rev-vdW-DF2//r2SCAN+rVV10 predicts that the reaction CH3* + H* → CH4(g) (recombinative desorption) at an adatom and the nearest rest atom (N-CH3 and In-H) on otherwise H-covered InN(0001)-2×2 with N adatoms (1.30 nm² cell) (remark: not checked against measurements; a structure isn't fully relaxed) has a reaction energy to the separated products of 1.34 eV and a desorption energy of the gas-phase product of 0.18 eV.
r2SCAN+rVV10 gives a surface O atom (bonded to 3 Ti, and to C of the adsorbate; 0.1 Å above the adsorbate-free surface's top heavy atom) beside intact adsorbed CF2 on (111) surface of TiN with a full oxygen overlayer where the next nitrogen layer would lie and hydrogen on every third oxygen atom (at a coverage of 1.08/nm²) (remark: an idealized termination; at best metastable, as a reacted form is lower) a shortest O-Ti bond distance of 2.09 Å, a d_max(O–Ti) of 2.18 Å and a surface–adsorbate O–C bond length of 1.38 Å.
rev-vdW-DF2 predicts that the reaction Cu(Me-amd)* → Cu* + Me-amd* on Al/Cu-terminated η2-CuAl(001) (axes b < c < a) (Me-amd: N,N'-dimethylacetamidinate) has a length of the breaking Cu-N bond in the transition state of 3.02 Å, a ν‡ (magnitude of the imaginary frequency, fixed slab) of 37 cm-1, a transition-state net Bader charge of the adsorbate of -1.32 e and a ΔZPE‡ (forward) of -0.01 eV.
DFT-r2SCAN predicts that an ordered alloy with Sc on 1 of 8 Ga sites in GaN in P63mc (wurtzite structure, neutral Ga7ScN8 cell of symmetry P3m1, in tension along [0001], other stresses relaxed) (remark: not checked against measurements; earlier instabilities weren't tested) has a tensile σ_ideal (first true-stress peak) of 30.1 GPa, an engineering strain corresponding to the ideal tensile strength of 13.3 % and a solute-induced relative change in the host's ideal strength in tension of -12.8 %.
DFT-r2SCAN predicts that Hg at the Ti position in rutile TiO2 (total spin moment of 0 μB in the +2 charge state and 1 μB in the +1 charge state) (remark: one charge is never the lowest (negative U); depends on the cell's size; the host also self-traps holes; such energies were too low in their lab check) has a vertical valence-band-to-defect transition energy, initial charge +2 of 1.28 eV.
G0W0@ωB97X-D3(BJ)//ωB97X-D3(BJ) predicts that gaseous Ge(allyl)Me3 (name: (allyl)trimethylgermane) has a binding energy of the occupied level numbered 7 from the HOMO, degenerate sets counted once of 14.3 eV, a binding energy of the occupied level numbered 8 from the HOMO, degenerate sets counted once of 14.6 eV, a binding energy of the occupied level numbered 9 from the HOMO, degenerate sets counted once of 15.8 eV, a binding energy of the occupied level numbered 10 from the HOMO, degenerate sets counted once of 16.1 eV and a binding energy of the occupied level numbered 11 from the HOMO, degenerate sets counted once of 18.4 eV.
r2SCAN + T-matrix and Boltzmann transport predicts that H at an interstitial site in zinc-blende AlP in F-43m, cubic (net charge -1 per defect, number density 1 x 10^20/cm^3, scattering by free charge carriers excluded) (remark: this method missed its lab check on dopants that give free carriers; the defect's scattering is probably a little low) has an average phonon-defect scattering rate at 1 THz of 0.26 ns⁻¹, an average phonon-defect scattering rate at 1.5 THz of 2.6 ns⁻¹, an average phonon-defect scattering rate at 2 THz of 60 ns⁻¹, an average phonon-defect scattering rate at 3 THz of 86 ns⁻¹, an average phonon-defect scattering rate at 4 THz of 90 ns⁻¹ and an average phonon-defect scattering rate at 6 THz of 45 ns⁻¹.
LDA on r2SCAN+rVV10 geometries gives Mg(Hf) substitutional point defect at the 180° domain wall with (100) wall plane in FE orthorhombic Pca2_1 HfO2 (same tetragonal distortion in both domains, no polar-layer offset, q = -2, defect at nonpolar parent coordinates (0, 0, 0), 51 Å² of DW per defect) (remark: not checked against measurements; uncorrected for its images' field, which can attract the wall) a magnitude of the defect energy difference between the two domains of 0.005 eV.
LAK on r2SCAN geometries gives an In atom (bonded to 6 O at 2.09 to 2.56 Å) in amorphous InGaZnO_x (In/Ga/Zn molar ratio 10/1/1) (quenched sample no. 7, free of defects) (remark: such values missed their lab check, which had only other elements; a learned potential made the glass) a ¹¹⁵In C_Q of 182 MHz.
DD-PBE0 on HSE06 geometries predicts that Si at the Al position complexed with Zr at the Al position in α-Al2O3 (charge +1, spin 1/2, about C1 symmetry, nucleus: O with 1 Si at 1.69 Å, 2 Al at 1.90 to 2.17 Å and 1 Zr at 2.09 Å, 2.09 Å from the atom with the most spin) (remark: this charge is never the stable one) has a ¹⁷O Fermi contact term of -15.9 MHz, an anisotropic ¹⁷O hyperfine coupling constant b (A∥ = a + 2b) of -5.76 MHz, a ¹⁷O nuclear quadrupole coupling e²Qq/h of -3.89 MHz and a Voronoi spin population of the atom of 0.069 electrons.
HSE06-D3(BJ)//r2SCAN+rVV10 gives the reaction O-B(NMe2)2* + H2O → O-B(NMe2)(OH)* + HNMe2 (co-reactant's ligand exchange; following O-H* + B(NMe2)3 → O-B(NMe2)2* + HNMe2; the grafted B is bonded to one O of the surface) on α-cristobalite SiO2(101) with 4.9 single silanols per nm² (1.63 nm² cell) a calculated thin-slab band gap including surface states before the reaction of 5.40 eV, a top of the slab's occupied states referenced to vacuum before the step of -6.25 eV, a pre-reaction slab LUMO (vs. vacuum) of -0.85 eV, a calculated E_LUMO − E_HOMO of the thin slab in the TS configuration (surface states counted) of 5.63 eV, a calculated thin-slab E_g including surface states after reaction and desorption of any gaseous byproduct of 5.73 eV and a vacuum-referenced highest occupied level of the reacted slab once any volatile product has desorbed of -6.66 eV.
DFT-r2SCAN gives BAs in F-43m, cubic ((001)[110] shear loading, all other σ_ij = 0) a true shear stress at a shear strain of 21% of 27.4 GPa, a true shear stress at a shear strain of 24.5% of 29.2 GPa, a true shear stress at a shear strain of 26.2% of 29.2 GPa, a true shear stress at a shear strain of 26.7% of 29.1 GPa, a true shear stress at a shear strain of 27.1% of 28.8 GPa and a true shear stress at a shear strain of 27.6% of 28.4 GPa.
optB88-vdW//rev-vdW-DF2 gives the reaction W((CH3)3CN)2(N(CH3)2)2* → W((CH3)3CN)2(N(CH3)2)* + N(CH3)2* on Si-terminated tetragonal WSi2(112) (remark: the same calculation in rev-vdW-DF2 missed its lab check; the saddle has no imaginary mode on a rigid slab; the surface itself rearranges; the barrier may be too low, as DFT didn't follow the whole path) a forward activation barrier from the adsorbed reactant of 0.29 eV and an energy of the activated complex relative to the reactant in the gas phase of -2.97 eV.
HSE06 on r2SCAN geometries predicts that Co interstitial in a-Al2SiO5 (charge state q = +1, electron chemical potential at midgap, average over the cells' most stable sites) (remark: not checked against measurements; a learned potential made the glass) has a solution energy referenced to the isolated Co atom of -2.70 eV.
DFT-r2SCAN gives antisite Ga on the Zn sublattice complexed with a Zn vacancy in InGaZnO4 in P2/m, monoclinic (ordered cations, spin moment of 1 μB in the +2 charge state and 0 μB in the +1 charge state) (remark: one charge is never the lowest (negative U); this method missed its lab check) a (+/2+) defect level above the top of the valence band of 0.08 eV and a (+/2+) defect level below the bottom of the conduction band of 1.72 eV.
RPBE//rev-vdW-DF2 predicts that the reaction Ir(EtCp)(cod)* → Ir(cod)* + (EtCp)* on Ir(111) precovered with 3.7 CO per nm² (1.61 nm² cell, cod: 1,5-cyclooctadiene) (remark: the barrier may be too high, as the path starts above the reactants' lowest state; DFT didn't follow the whole path; it binds differently on the clean surface; the clean surface's value is doubtful) has a transition-state energy relative to that on the clean surface, both referenced to the gas phase of 0.83 eV.
r2SCAN molecular dynamics predicts that one impact of a neutral 25 eV Ne atom on Mo(110) without adsorbates (normal incidence, aimed 0.1 Å from the topmost Mo atom, impact parameters 0.10 Å to top-layer Mo and 1.47 Å to Mo lying 2.1 Å below the top, slab temperature 0 K) (remark: one trajectory, not a mean) has a Ne projectile depth at deepest penetration (from the topmost host atom, positive downward) of -1.24 Å, a minimum projectile–Mo separation during the impact of 1.30 Å and an energy of the most energetic Mo recoil in the target of 12.03 eV.
LAK on r2SCAN geometries gives a Ga atom (with a share of the trapped electrons; neighbours O at 1.92, 1.95 and 1.96 Å; nearest metal Zn at 2.43 Å; 3.13 Å from the defect) at interstitial H (charge -1; as a hydroxyl; nearest metals Ga at 2.3 Å, Ga at 2.4 Å, Ga at 2.6 Å, Zn at 2.7 Å and Ga at 3.1 Å) in non-crystalline Ga-Zn oxide of metal composition Ga:Zn = 5:1 (remark: such values missed their lab check; a learned potential made the glass; metals trap two of the electrons) a ⁷¹Ga quadrupole coupling C_Q (eQV_zz/h) of -23.1 MHz and an asymmetry parameter η of the electric field gradient tensor of 0.23.
r2SCAN+rVV10 gives an O atom (in C2H5O; bonded to C, and to 3 Zn of the surface) of the adsorbed product of the step OH* + EtOH → OEt* + H2O on hydroxylated wz-ZnO(0001) (5.6 μ-OH nm⁻²) (at a coverage of 0.92/nm²) (remark: the slab has an unscreened polarization field; the product may have lower forms) a bonded O–C distance of 1.40 Å, a minimum adsorbate–substrate bond length d(O–Zn) of 2.09 Å, a longest adsorbate–surface O–Zn bond of 2.21 Å and a Δz above the uppermost heavy atom of the adsorbate-free surface of 0.0 Å.
DFT-PBEsol gives diffusion of the pair of substitutional Ti and a vacancy on Si sites in bulk tetragonal MoSi2 (remark: the same calculation in r2SCAN missed its lab check) an activation energy for migration of 1.11 eV.
r2SCAN on r2SCAN+rVV10 geometries gives a C atom (bonded to 2 H and 2 C; one of 2 alike) of intact adsorbed (1,3-cyclohexadiene)(methylcyclopentadienyl)iridium on uncovered (111) face of copper (at a coverage of 0.67/nm²) (remark: partly dissociated, with a bond stretched by over 18%) a ground-state Bader charge of C of 0.03 e.
r2SCAN on HSE06 geometries gives Ti on Hf's site next to Zr on Hf's site in HfO2 in Pca21 (charge -1, spin 1/2, about C1 symmetry, nucleus: O with 3 Hf at 2.09 to 2.20 Å and 1 Ti at 2.18 Å, 2.18 Å from the atom with the most spin) (remark: the electron may be partly the host's own) a ¹⁷O nuclear quadrupole coupling e²Qq/h of -1.55 MHz and a Voronoi spin population of the atom of 0.014 electrons.
rev-vdW-DF2 with HSE06 band edges gives Bi at the Ti position in macedonite (PbTiO3) (μ_i = μ_i(pure element) for every species) (remark: not converged with the cell's size; not checked against measurements) a formation energy (E_F = E_g/2) of 6.93 eV and a favoured charge state with the Fermi energy at the middle of the band gap of -1 e.
rev-vdW-DF2 predicts that AlH(CH3)2 adsorbed on the CH2CHCH2-precovered (2.9 nm⁻²), Al/Ir-terminated IrAl(110) surface (supercell area of 1.02 nm²) (remark: this method missed its lab check on clean surfaces; a bond is so stretched that an adsorbate may be little more than its pieces; it may split as it lands) has a ΔΔE_ads vs. clean surface (positive = weaker binding) of 0.00 eV.